{"formula": "RuPd₃", "sg": "Pm-3m, no. 221", "xc": "DFT-PBEsol", "density [g/cm³]": 12.29, "mean distance to the nearest neighbour [Å]": 2.718, "lattice constant a [Å]": 3.844, "mean distance from Pd to its 12 nearest neighbours [Å]": 2.718, "mean distance from Ru to its 12 nearest neighbours [Å]": 2.718}
{"formula": "hcp Cd", "xc": "DFT-PBEsol", "density [g/cm³]": 8.885, "mean distance to the nearest neighbour [Å]": 2.971, "lattice constant a [Å]": 2.971, "lattice constant c [Å]": 5.496, "mean distance from the Cd site to its 12 nearest neighbours [Å]": 3.105, "experiment": "density = 8660 kg/m³ (293 K), a = 2.97, c = 5.61 Å (hcp, 298 K)"}
{"formula": "B2 MgAg", "sg": "Pm-3m", "case": "+4.5% biaxial strain in the (001) plane", "xc": "DFT-PBEsol", "remark": "doubtful: the k-mesh, or the interpolation on it, may be too coarse", "density [g/cm³]": 5.969, "mean distance to the nearest neighbour [Å]": 2.885, "shortest distance from Mg to its first shell of neighbours [Å]": 2.885, "longest distance from Mg to its first shell of neighbours [Å]": 2.885, "strain normal to the (001) plane [%]": -4.950, "experiment": "unstrained MgAg (beta', Pm-3m): density = 6.013 g/cm³ (single crystal, 350 K)"}
{"formula": "AuIn₂", "sg": "Fm-3m, no. 225", "case": "-1% [110] uniaxial strain", "xc": "DFT-PBEsol", "density [g/cm³]": 10.19, "mean distance to the nearest neighbour [Å]": 2.821, "shortest distance from In to its first shell of neighbours [Å]": 2.821, "longest distance from In to its first shell of neighbours [Å]": 2.832, "mean transverse strain [%]": 0.362, "experiment": "unstrained AuIn2 (Fm-3m): density = 10.3 g/cm³"}